{"formula": "magnesium yttrium telluride Mg3YTe4", "sg": "Cmmm, no. 65", "xc": "SCAN", "mean atomic volume [Å³/atom]": 27.5}
{"formula": "titanium gallium oxide Ti6Ga2O", "sg": "Fm-3m, no. 225", "xc": "HSE06", "mean atomic volume [Å³/atom]": 14.6}
{"formula": "NbOBrI2", "sg": "C2/m", "case": "-0.5% biaxial strain in the (010) plane", "xc": "rev-vdW-DF2", "mean atomic volume [Å³/atom]": 28.9}
{"formula": "MgGaSiN3", "sg": "Cc, no. 9", "case": "under biaxial strain of +1% in the (001) plane", "xc": "HSE06", "mean atomic volume [Å³/atom]": 11.0}